Simulation summary

1. gaseous TaCl4(OCH2CF3), name: tetrachloro(2,2,2-trifluoroethoxo)tantalum: ωB97M-V without VV10//ωB97X-D3(BJ) permanent electric dipole moment 2.51 D
2. quartz (SiO₂) [#154], hydrogen interstitial defect next to a sulfur dopant on an oxygen site, charge +1, C1 symmetry, local vibrational mode: the 2nd highest of 2, a bend or wag of H across its bond to S, in a phonon gap: HSE06 at r2SCAN's lattice (remark: its lab check passed, but had no case like this; may lie within the host's longitudinal optical band) harmonic vibrational wavenumber 885 cm^-1
3. Al(CH₃) adsorbed on Ir(211), A = 1.09 nm²: rev-vdW-DF2 (remark: not checked against measurements; a forced packing, past saturation) adlayer formation energy per adsorbate at 11.9/nm², with bulk Al, gaseous CH₄ and gaseous H₂ as reference states -1.09 eV, adlayer formation energy per adsorbate at 12.8/nm², with bulk Al, gaseous CH₄ and gaseous H₂ as reference states -0.86 eV
4. aqueous complex formation ([Zn(H₂O)₆]^2+ + C₂H₆O₇P₂^2- = [Zn(C₂H₆O₇P₂)(H₂O)₄] + 2 H₂O), ligand, in any protonation state: 1-hydroxyethane-1,1-diphosphonate: ωB97M-V/C-PCM//B3LYP-D4 with no outer waters (remark: the same calculation in ωB97M-V/SMD missed its lab check) decadic logarithm of the complexation constant at 25 °C 18.7
5. gaseous AlMe(SiH3)⁻, singlet, anion of: methyl(silyl)aluminium: ωB97X-D3(BJ) net Hirshfeld charge on the Al atom -0.20 e, total Hirshfeld charge of the methyl group -0.36 e, Hirshfeld charge of the silyl group -0.44 e
6. Cu [#225], Si-F complex formed by replacing two Cu atoms with one Si and one F, 108-site supercell, 3.08 Å apart, on lattice sites 2.53 Å apart, sharing no host neighbours: RPBE on rescaled r2SCAN geometries (remark: the same calculation in r2SCAN missed its lab check on indium's pairs in Cu and Ag) binding energy (positive for attraction) 0.099 eV
7. Si(111) covered with hydrogen except at the reacting site, band of the rock of GeH3 bonded to Si (mixed with the motion of the slab's own bonds; 2 modes per cell) at the reacting site after the step GeH4(g) → GeH3* + H* (at two neighbouring top atoms (bare Si and bare Si)), simulation cell of 1.2 nm²: rev-vdW-DF2 (remark: the product may have lower forms; less sure, as it couples to atoms that were held) intensity-weighted band center in the harmonic approximation 458 cm^-1
8. Ag at the symmetric Σ17 [001] tilt grain boundary with (530) boundary plane in bcc Mo, one solute per 0.87 nm² of boundary area: RPBE (remark: the same calculation in r2SCAN missed its lab check) E_seg,min (from a bulk Mo substitutional site, negative if bound) -0.85 eV